First-principles data

crystal & symmetry & functional & result \\
\hline
SrFe$_4$O$_8$ & P$\bar{1}$, triclinic & r²SCAN+U & effective density of states in the valence band at 300 K 1.3e+20 per cm³; splitting between the top valence band and the next same-spin band 0.55 eV; energy spacing ΔE between the α- and β-spin valence-band tops 0.50 eV \\
Mg$_2$CrSbO$_6$ & P2$_1$/m, monoclinic & r²SCAN+U & effective density of states in the valence band at 300 K 1.5e+20 per cm³; splitting between the top valence band and the next same-spin band 0.15 eV; energy spacing ΔE between the α- and β-spin valence-band tops 1.21 eV \\
EuYSi2O7 & C2 & r²SCAN & effective density of states in the valence band at 300 K 2.9e+20 per cm³; splitting between the top valence band and the next same-spin band 0.07 eV; energy spacing ΔE between the α- and β-spin valence-band tops 0.38 eV \\
RbFeInCl6 & C2 & r²SCAN+U+rVV10 & effective density of states in the valence band at 300 K 8.3e+20 per cm³; splitting between the top valence band and the next same-spin band 1.34 eV; energy spacing ΔE between the α- and β-spin valence-band tops 0.79 eV \\
Li$_2$Y$_2$PaS$_6$ & C2/m, monoclinic & r²SCAN & effective density of states in the valence band at 300 K 9.7e+20 per cm³; splitting between the top valence band and the next same-spin band 2.15 eV; energy spacing ΔE between the α- and β-spin valence-band tops 2.13 eV \\
BaCuBe$_2$F$_8$ & C2/m, monoclinic & r²SCAN & effective density of states in the valence band at 300 K 1.1e+21 per cm³; splitting between the top valence band and the next same-spin band 0.73 eV; energy spacing ΔE between the α- and β-spin valence-band tops 0.75 eV \\
La6CoGe2S14 & P3 & r²SCAN & effective density of states in the valence band at 300 K 2.2e+20 per cm³; splitting between the top valence band and the next same-spin band 0.02 eV; energy spacing ΔE between the α- and β-spin valence-band tops 0.03 eV \\
Rb$_2$MoBrCl$_6$ & P1, triclinic & r²SCAN+U+rVV10 & effective density of states in the valence band at 300 K 3.5e+20 per cm³; splitting between the top valence band and the next same-spin band 0.08 eV; energy spacing ΔE between the α- and β-spin valence-band tops 0.48 eV \\
CsCuRhCl$_6$ & C2, monoclinic & r²SCAN+rVV10 & effective density of states in the valence band at 300 K 4.4e+20 per cm³; splitting between the top valence band and the next same-spin band 0.13 eV; energy spacing ΔE between the α- and β-spin valence-band tops 0.16 eV \\
FrCuVF6 & Imma & r²SCAN+U & effective density of states in the valence band at 300 K 2.8e+20 per cm³; splitting between the top valence band and the next same-spin band 0.07 eV; energy spacing ΔE between the α- and β-spin valence-band tops 0.77 eV \\
RbTiSnCl$_6$ & C2, monoclinic & r²SCAN+U+rVV10 & effective density of states in the valence band at 300 K 3.7e+20 per cm³; splitting between the top valence band and the next same-spin band 0.59 eV; energy spacing ΔE between the α- and β-spin valence-band tops 0.59 eV \\
MnFeCl$_5$ & C2/c, monoclinic & r²SCAN+U+rVV10 & effective density of states in the valence band at 300 K 2.1e+19 per cm³; splitting between the top valence band and the next same-spin band 0.72 eV; energy spacing ΔE between the α- and β-spin valence-band tops 1.13 eV \\
Tl$_2$NpPu$_2$S$_6$ & C2/m, monoclinic & r²SCAN+rVV10 & effective density of states in the valence band at 300 K 1.5e+21 per cm³; splitting between the top valence band and the next same-spin band 0.01 eV; energy spacing ΔE between the α- and β-spin valence-band tops 0.94 eV \\
Cu$_2$Co$_3$Mn$_3$O$_{16}$ & Cm, monoclinic & r²SCAN+U & effective density of states in the valence band at 300 K 4.1e+20 per cm³; splitting between the top valence band and the next same-spin band 0.02 eV; energy spacing ΔE between the α- and β-spin valence-band tops 0.10 eV \\
NaAuNpSe$_3$ & Cmcm, orthorhombic & r²SCAN+rVV10 & effective density of states in the valence band at 300 K 4.4e+19 per cm³; splitting between the top valence band and the next same-spin band 0.14 eV; energy spacing ΔE between the α- and β-spin valence-band tops 0.07 eV \\
C$_8$H$_{10}$CuN$_4$O$_6$ & P$\bar{1}$, triclinic & r²SCAN+rVV10 & effective density of states in the valence band at 300 K 4.9e+20 per cm³; splitting between the top valence band and the next same-spin band 0.11 eV; energy spacing ΔE between the α- and β-spin valence-band tops 0.02 eV \\
Na3Cr3USe8 & R-3m, #166 & r²SCAN & effective density of states in the valence band at 300 K 2.6e+20 per cm³; splitting between the top valence band and the next same-spin band 0.00 eV; energy spacing ΔE between the α- and β-spin valence-band tops 0.83 eV \\
NaInUCl$_6$ & P$\bar{3}$1c, trigonal & r²SCAN+U & effective density of states in the valence band at 300 K 2.1e+19 per cm³; splitting between the top valence band and the next same-spin band 0.00 eV; energy spacing ΔE between the α- and β-spin valence-band tops 0.30 eV \\
Cs$_4$VS$_4$ & P4$_2$/nmc, tetragonal & r²SCAN+rVV10 & effective density of states in the valence band at 300 K 9.9e+19 per cm³; splitting between the top valence band and the next same-spin band 0.00 eV; energy spacing ΔE between the α- and β-spin valence-band tops 1.56 eV \\
GdCmV$_2$O$_8$ & I$\bar{4}$m2, tetragonal & r²SCAN & effective density of states in the valence band at 300 K 9.7e+20 per cm³; splitting between the top valence band and the next same-spin band 0.00 eV; energy spacing ΔE between the α- and β-spin valence-band tops 0.81 eV \\
TlIn2UI6 & R3, #146 & r²SCAN+U & effective density of states in the valence band at 300 K 2.4e+20 per cm³; splitting between the top valence band and the next same-spin band 0.01 eV; energy spacing ΔE between the α- and β-spin valence-band tops 0.55 eV \\
SrMg$_{30}$CrO$_{32}$ & P4/mmm, tetragonal & r²SCAN+U & effective density of states in the valence band at 300 K 5.7e+20 per cm³; splitting between the top valence band and the next same-spin band 1.42 eV \\
CeCrF$_5$ & C2/c, monoclinic & r²SCAN+U & effective density of states in the valence band at 300 K 1.1e+21 per cm³; splitting between the top valence band and the next same-spin band 0.00 eV \\
TiVO4 & C2221 & r²SCAN+U & effective density of states in the valence band at 300 K 2.4e+19 per cm³; splitting between the top valence band and the next same-spin band 0.07 eV; energy spacing ΔE between the α- and β-spin valence-band tops 1.51 eV \\